DFT results

We ran ωB97X-D3(BJ) on the gas-phase abstraction WOF4 + SiH3 → WOF3 + SiH3F and found that its entropy of activation at 298 K with respect to the free reactants (doublet channel, 1 bar standard state) is -147.9 J/(mol K) and its zero-point energy correction to the activation enthalpy from separated reactants (doublet pathway) is 8.0 kJ mol⁻¹.

When the gas-phase protolysis Ga(CH3)3 + (CH3)2NNH2 → Ga(CH3N(CH3)NH)(CH3)2 + CH4 is calculated with ωB97X-D3(BJ), the Δ‡S at 298 K and 1 bar (singlet PES, referenced to separated reactants) is -180.3 J/(mol K) and the zero-point energy of the singlet transition state relative to the separated reactants is -6.0 kJ mol⁻¹.

When the gas-phase ligand exchange Ga(C2H5)3 + SiH3N(CH3)2 → Ga(N(CH3)2)(C2H5)2 + SiH3CH2CH3 is calculated with ωB97X-D3(BJ), the Δ‡S at 298 K and 1 bar (singlet PES, referenced to separated reactants) is -223.6 J/(mol K) and the zero-point energy of the singlet transition state relative to the separated reactants is 12.9 kJ mol⁻¹.

We ran ωB97X-D3(BJ) on gas-phase abstraction from Sn(CH3)4 by OH to form Sn(CH2)(CH3)3 and H2O and found that its entropy of activation at 298 K with respect to the free reactants (doublet channel, 1 bar standard state) is -108.2 J/(mol K) and its zero-point energy correction to the activation enthalpy from separated reactants (doublet pathway) is -5.2 kJ mol⁻¹.

When NiCl2 + SiF2 → Ni(SiClF2)Cl (insertion, gas phase) is calculated with ωB97X-D3(BJ) (remark: spin-contaminated), the Δ‡S at 298 K and 1 bar (singlet PES, referenced to separated reactants) is -153.4 J/(mol K) and the zero-point energy of the singlet transition state relative to the separated reactants is 2.3 kJ mol⁻¹.

When the gas-phase abstraction Si(CH3)3(N(CH3)2) + CF3 → Si(CH3)3(N(CH2)(CH3)) + CHF3 is calculated with ωB97X-D3(BJ), the entropy of activation at 298 K with respect to the free reactants (doublet channel, 1 bar standard state) is -162.2 J/(mol K) and the zero-point energy correction to the activation enthalpy from separated reactants (doublet pathway) is -9.2 kJ mol⁻¹.

When the gas-phase protolysis Ta(CH3)Cl4 + HCl → TaCl5 + CH4 is calculated with ωB97X-D3(BJ), the Δ‡S at 298 K and 1 bar (singlet PES, referenced to separated reactants) is -157.0 J/(mol K) and the zero-point energy of the singlet transition state relative to the separated reactants is 3.0 kJ mol⁻¹.

We ran ωB97X-D3(BJ) on the gas-phase oxidative addition CuCp + CH3CH2I → Cu(C2H5)CpI and found that its Δ‡S at 298 K and 1 bar (singlet PES, referenced to separated reactants) is -149.6 J/(mol K) and its zero-point energy of the singlet transition state relative to the separated reactants is -0.7 kJ mol⁻¹.

When the gas-phase ligand exchange Rh(hfac)(CO)2 + Zn(C2H5)2 → Rh(C2H5)(CO)2 + Zn(C2H5)(hfac) (hfac: hexafluoroacetylacetonate) is calculated with ωB97X-D3(BJ), the Δ‡S at 298 K and 1 bar (singlet PES, referenced to separated reactants) is -195.3 J/(mol K) and the zero-point energy of the singlet transition state relative to the separated reactants is 1.7 kJ mol⁻¹.

We ran ωB97X-D3(BJ) on the gas-phase reaction NbF3I2 + HI → NbF2I3 + HF and found that its Δ‡S at 298 K and 1 bar (singlet PES, referenced to separated reactants) is -154.6 J/(mol K) and its zero-point energy of the singlet transition state relative to the separated reactants is -0.5 kJ mol⁻¹.

We ran ωB97X-D3(BJ) on the gas-phase protolysis Ta(CH3O)(CH3)3Cl + CH3OH → Ta(CH3O)2(CH3)3 + HCl and found that its Δ‡S at 298 K and 1 bar (singlet PES, referenced to separated reactants) is -168.7 J/(mol K) and its zero-point energy of the singlet transition state relative to the separated reactants is -6.5 kJ mol⁻¹.

When the gas-phase oxygen transfer Ir(C2H4)(acac) + N2O → IrO(C2H4)(acac) + N2 (acac: acetylacetonate) is calculated with ωB97X-D3(BJ), the triplet-path activation entropy from the free reactants (298 K, 1 bar) is -146.0 J/(mol K) and the ΔZPE‡ relative to separated reactants (triplet path) is -5.2 kJ mol⁻¹.

When the gas-phase abstraction Al(C2H5)3 + H → Al(C2H4)(C2H5)2 + H2 is calculated with ωB97X-D3(BJ), the entropy of activation at 298 K with respect to the free reactants (doublet channel, 1 bar standard state) is -107.1 J/(mol K) and the zero-point energy correction to the activation enthalpy from separated reactants (doublet pathway) is 0.9 kJ mol⁻¹.